Calculated properties

Within r²SCAN-L, ordered Zr0.75Ti0.25S2 in P-43m, No. 215 (remark: doubtful) is found to have a hole mass (harmonic mean over directions) of 0.836 m_e.

Within BEEF-vdW, Tl3NbO4 in I-42m is found to have a hole mass (harmonic mean over directions) of 1.067 m_e.

Nb2Mg3O8 in C2/m, No. 12 was studied in TASK (remark: doubtful), where its hole mass (harmonic mean over directions) equals 3.231 m_e.

MgZnPbTiO6 in R3 (on the lattice of MgZnPbMnO6) was studied in PBEsol, where its hole mass (harmonic mean over directions) equals 1.952 m_e.

ZnHgMg2Se3S in Cm, No. 8 (at p = 4.5 GPa) was studied in GLLB-SC, where its hole mass (harmonic mean over directions) equals 0.428 m_e.

Within HSE06, BaKP in F-43m, No. 216 (remark: doubtful) is found to have a hole mass (harmonic mean over directions) of 1.244 m_e.

Within AM05, LiRb2AsF6 in Fm-3m, No. 225 (remark: doubtful) is found to have a hole mass (harmonic mean over directions) of 2.693 m_e.

Within r2SCAN, GaLuO3 in Pm-3m, No. 221 is found to have a hole mass (harmonic mean over directions) of 0.799 m_e.

Within PBEsol, AlGa3P2As2 in R3m is found to have a hole mass (harmonic mean over directions) of 0.175 m_e.

Within LDA, AlAgS2 in R3m, No. 160 is found to have a hole mass (harmonic mean over directions) of 0.618 m_e and a median energy of the optical transitions of 5.345 eV.

Within rev-vdW-DF2, W3MoS8 in Imm2 (at 4 GPa) is found to have a hole mass (harmonic mean over directions) of 0.597 m_e.

Within r2SCAN, Ca2MoO5 in C2 (remark: doubtful) is found to have a hole mass (harmonic mean over directions) of 2.478 m_e.

Within vdW-DF-cx, SbOBr in P4/nmm, No. 129 (ε_biax = +4.5% in the (001) plane) (remark: doubtful: it relaxed to a cell whose proportions differ from the given one's by over 8%) is found to have a hole mass (harmonic mean over directions) of 1.006 m_e, an energy relative to the unstrained cell of 33.58 meV/atom and a mean in-plane stress, positive in tension of 5.723 GPa.

Within PBEsol, Cd4Mg2Se2S3Te in Cm, No. 8 (+3.6% shear deformation between [100] and [010]) is found to have a hole mass (harmonic mean over directions) of 0.367 m_e, an energy relative to the unstrained cell of 1.967 meV/atom and a shear stress of 0.658 GPa.

Within PBEsol, K2Au2HfTe4 in C222 is found to have a hole mass (harmonic mean over directions) of 0.524 m_e and a median energy of the optical transitions of 3.066 eV.

AgAlZrSe4 in I-4 was studied in r2SCAN, where its hole mass (harmonic mean over directions) equals 1.288 m_e.

CCl2F2 in Fdd2 (at 3 GPa) was studied in r²SCAN+D3(BJ) (remark: doubtful), where its hole mass (harmonic mean over directions) equals 5.575 m_e.

SnAgFrCl2F4 in C2, No. 5 (+1.6% equibiaxial strain in (001), other strain components zero) was studied in r2SCAN (remark: doubtful), where its hole mass (harmonic mean over directions) equals 6.627 m_e.

Within PBEsol, 2H delafossite AlAgO2 (+3.6% shear deformation between [11-20] and [1-100]) (remark: doubtful: two programs disagree under PBEsol) is found to have a hole mass (harmonic mean over directions) of 2.001 m_e.

WSSe in P-6m2, No. 187 (ε_biax = -1% in the (0001) plane) was studied in GLLB-SC (remark: doubtful), where its hole mass (harmonic mean over directions) equals 0.666 m_e.

C22Br14 in C2/m, No. 12 was studied in r²SCAN+D3(BJ), where its hole mass (harmonic mean over directions) equals 2.071 m_e.

SnMg2SiN4 in I-42m, No. 121 (at p = 4.5 GPa) was studied in EV93, where its hole mass (harmonic mean over directions) equals 1.446 m_e.

Within r2SCAN, Al2In2BP5 in Cm, No. 8 is found to have a hole mass (harmonic mean over directions) of 0.269 m_e.

HgAu2SiSeTe3 in P1, No. 1 was studied in PBEsol (remark: doubtful: the gap is so narrow that the bands may be inverted), where its hole mass (harmonic mean over directions) equals 0.413 m_e.